DFT results

harmonic transition-state theory on rev-vdW-DF2 run on the reaction Cu(dmap)2* → Cu(dmap)* + dmap* on Al-terminated θ-CuAl2(001) precovered with 1.1 dmap per nm², 1.83 nm² cell, dmap: 1-dimethylamino-2-propoxide (remark: this method missed its lab check on clean surfaces' barriers; the surface itself rearranges; may be too fast, as any rise to the separated fragments isn't counted) finished: log10 of the forward rate coefficient in s⁻¹ at 200 °C = 10.4, log10 of the forward rate coefficient in s⁻¹ at 300 °C = 10.7, log10 of the forward rate coefficient in s⁻¹ at 400 °C = 11.0, base-10 logarithm of the reaction probability per incident gas molecule at 300 °C, if not blocked by the layer = 0.0
DFT-r2SCAN run on P substituting for Al at the Σ5 (210)[001] symmetric tilt grain boundary in L12 Al3Sc, 0.89 solute atoms per nm² (remark: not checked against measurements) finished: segregation energy from the same sort of site in bulk Al3Sc (negative if bound) at the most stable site = -0.97 eV
DFT-HSE06 run on wurtzite Al0.67Sc0.33N containing 2.08 at.% yttrium relative to total cations, zero stress, one Al31Sc16YN48 special quasirandom structure (SQS) (remark: the same calculation in r2SCAN+rVV10 missed its lab check) finished: squared thickness-mode coupling factor k_t² = 22.0 %
RPBE on r2SCAN+rVV10 geometries run on shorted capacitor of wurtzite Al0.67Sc0.33N (0001) on Pt(111) and under Al(111), 8 cation planes thick, ordered alloy with zigzag chains of the rarer cation, fcc Pt and fcc Al strained to fit the film, abrupt single-domain model, at the bottom electrode (remark: the same calculation in r2SCAN+rVV10 missed its lab check; an electrode reconstructed; includes any change in the interface's bonding) finished: change in electron Schottky barrier height on polarization reversal (P away from minus toward the electrode) = -0.51 eV
HSE06-D3(BJ)//r2SCAN+rVV10 with a ωB97M-V cluster correction run on Si0.5Ge0.5(100)-(2×1), with one F on each dimer atom, etch step (*Ge)(*GeF)(*Si)SiF + H(g) → (*Ge)(*Si)SiHF + *GeF• (H• breaking the Si-Ge dimer bond, from the Si side), at a site where one Si atom starts bonded to F at 1.59, Si at 2.36, Ge at 2.39, Ge at 2.47 Å, 1.22 nm² cell (remark: not checked against measurements; one random arrangement of the alloy) finished: energy of reaction, separated reactants to product = -1.95 eV
DFT-r2SCAN run on B-niobium pentoxide (C2/c, No. 15), point defect Si_Nb finished: Bader charge on Si for defect charge state q = +3 = 3.32 e, Bader charge on Si for defect charge state q = -1 = 3.32 e
ωB97M-V/SMD//B3LYP-D4 run on transition state in the aqueous cleavage of the V-O bond of VO(OH)2-OVO(OH)2 (a cluster model of V2O5) by acid hydrolysis with H3O⁺, 3 further explicit waters, etchant at 1 mol/L, hydrolysis; at this point: V-O breaks finished: Wiberg bond index of the V–O bond to the leaving group = 0.03, partial charge on the central V from IAO population analysis = 1.45 e, intrinsic atomic orbital (IAO) charge of the departing oxygen = -0.73 e
TASK run on interstitial hydrogen near the SiO2-on-Si0.75Ge0.25(110) interface, Si0.75Ge0.25 strained to Si, distance to interface 2 = 5.2 Å, in a-SiO2, CN(O) = 1 at q = +1, CN(Si) = 1 at q = -1 (remark: one site in one model; the same calculation in HSE06 missed its lab check) finished: thermodynamic charge-state transition energy (+1/-1) from the valence band top of Si0.75Ge0.25 = 0.42 eV